Calculated properties

r2SCAN+rVV10 gives initially bare Mo(100), after adsorbing 7.6 Cl per nm² (0.79 nm² cell) (remark: r2SCAN+rVV10's magnetism here may be an artefact) a number of broken back bonds in the cell of 0.0.

optB88-vdW//rev-vdW-DF2 predicts that the reaction CH3NH* → CH3N* + H* on Si-terminated Mo3Si(110) (remark: the same calculation in rev-vdW-DF2 missed its lab check) has an activation barrier from the adsorbed reactant of 1.41 eV.

DFT (LDA) predicts that antipolar orthorhombic (Pbca) HfO2 with Mn on 9.38% of the cation sites and compensating vacancies on 4.69% of the O sites (stress-free, one quasi-random Hf29Mn3O61 cell) (remark: not checked against measurements) has a shortest edge of the pseudocubic cell of 4.965 Å, a middle edge of the pseudocubic cell of 5.025 Å and a longest edge of the pseudocubic cell of 5.122 Å.

r2SCAN+rVV10//rev-vdW-DF2 predicts that CCHCHCHCHC adsorbed on Ir(111) precovered with 5.8 O per nm² (1.03 nm² cell) (remark: the same calculation in rev-vdW-DF2 missed its lab check on clean surfaces) has a formation energy (against CH4(g) and H2(g)) of 7.15 eV and a change in adsorption energy from the clean surface (positive if weaker) of 1.39 eV.

ωB97X-D3(BJ) gives the transition state of the gas-phase oxidative addition WCp2 + CH3OH → WH(CH3O)Cp2 (on the S = 1 surface) a O-H distance (breaking bond) of 1.59 Å, a O-H Mayer bond order (breaking bond) of 0.21, a W-O distance (forming bond) of 2.73 Å, a W-O Mayer bond order (forming bond) of 0.30, a W-H distance (forming bond) of 1.74 Å and a W-H Mayer bond order (forming bond) of 0.67.

B2GP-PLYP-D3(BJ)//ωB97X-D3(BJ) gives the gas-phase dissociative ionization e⁻ + GaCl(NMe2)2 → Ga(NMe2)2 + Cl⁺ + 2 e⁻ (remark: not checked against measurements) a thermochemical threshold energy at 0 K of 17.43 eV.

DFT-PBEsol gives RbCu4S3 (P4/mmm) (r2SCAN structure) a ballistic conductance per area (across the (001) plane) of 0.0898 ×10¹⁵ S/m², a ballistic conductance per area (across the (100) plane) of 0.307 ×10¹⁵ S/m², a ballistic conductance per area (across the (110) plane) of 0.288 ×10¹⁵ S/m², a ballistic conductance per area (across the (101) plane) of 0.292 ×10¹⁵ S/m² and a ballistic conductance per area (across the (111) plane) of 0.281 ×10¹⁵ S/m².

RPBE on rescaled r2SCAN geometries gives an extra C atom in amorphous WSi2 (in one cell, at the highest saddle of the easiest endless path, with nearby atoms Si 1.84, Si 1.85, Si 1.89, Si 2.33, W 2.58 Å away, without zero-point energy) (remark: not checked against measurements; for H in metallic glasses such barriers are mostly above the measured ones; a learned potential made the glass) an activation energy of permeation (per atom, from diamond) of 2.18 eV and an activation energy of diffusion of 1.90 eV.